{"formula": "YBiO2Cl2", "sg": "Pmm2", "case": "3/3 superlattice", "xc": "LDA", "D_calc [g cm⁻³]": 6.545, "average nearest-neighbor distance ⟨d_NN⟩ [Å]": 2.466, "a-axis length [Å]": 3.794, "b-axis lattice constant [Å]": 11.49, "cell length c [Å]": 6.997, "mean Y–neighbor distance (4 nearest neighbors) [Å]": 2.236}
{"formula": "InS", "case": "atomically thin sheet, parallel bilayer, S-on-S stacking", "xc": "HSE06", "computed minimum direct band gap [eV]": 2.449}
{"formula": "InTe", "case": "atomically thin sheet, two stacked monolayers, same orientation, tellurium over hollow sites", "xc": "HSE06", "ionization potential [eV]": 5.4}
{"formula": "Sb2SeTe2", "case": "atomically thin sheet, bilayer, 0° twist, Se atop Sb", "xc": "PBE+D3(BJ)", "remark": "doubtful", "ionization potential [eV]": 4.4}
{"formula": "PtPdGe2", "sg": "Pmc2_1", "xc": "LDA (VWN)", "electronic DOS in a window of about ±0.4 eV centered on the Fermi energy [states/eV per atom]": 0.296}
{"formula": "BiSbSe3", "case": "atomically thin sheet", "xc": "LDA", "CBM depth below vacuum [eV]": 5.3}
{"formula": "GeSb2Te4", "case": "atomically thin sheet, parallel bilayer, Te-on-Te stacking", "xc": "HSE06", "remark": "doubtful: the step to a band edge, which was taken from another method's bands, may not hold here", "computed VBM–CBM gap [eV]": 0.0}
{"formula": "PbI2", "case": "atomically thin sheet", "xc": "PBE+D3(BJ)", "CBM depth below vacuum [eV]": 3.7}
{"formula": "PbSnSTe", "sg": "P4/mmm", "xc": "PET-MAD-S 1.6 (machine-learned potential)", "elastic constant C44 [GPa]": 11.71, "maximum phonon frequency at Γ (simulation cell) [1/cm]": 96.65}
{"formula": "dhcp Al", "sg": "P63/mmc", "xc": "r²SCAN", "D_calc [g cm⁻³]": 2.815, "average nearest-neighbor distance ⟨d_NN⟩ [Å]": 2.818, "a-axis length [Å]": 2.818, "cell length c [Å]": 9.260, "mean Al–neighbor distance (12 nearest neighbors) [Å]": 2.824, "measured": "Al (fcc, Fm-3m): density 2.7 g/cm³"}
{"formula": "ordered Al0.5Ga0.5P", "sg": "P-4m2", "case": "4/4 superlattice", "xc": "revPBE", "reciprocal of the direction-averaged inverse hole effective mass [m_0]": 0.316}
{"formula": "Mo4S3Se4Te", "sg": "P3m1", "xc": "PBE+D3(BJ)", "formation energy from the elements [eV/atom]": -0.7}
{"formula": "Ga3AlN2P2", "sg": "Cm", "xc": "PBEsol", "electronic DOS in a window of about ±0.4 eV centered on the Fermi energy [states/eV per atom]": 0.061}
{"formula": "ordered Al0.5Ga0.5N", "sg": "P3m1", "case": "4/4 superlattice", "xc": "PBEsol", "computed VBM–CBM gap [eV]": 2.4}
{"formula": "In2Ga2P2SbAs", "sg": "P3m1", "case": "2 + 2 superlattice", "xc": "PBEsol", "V/N [Å³ per atom]": 25}
{"formula": "Ta3Nb3As2P4", "sg": "Pmm2", "case": "2/2 superlattice", "xc": "PBEsol", "remark": "doubtful: it includes the strain energy of another functional's geometry", "formation energy from the elements [eV/atom]": -0.9}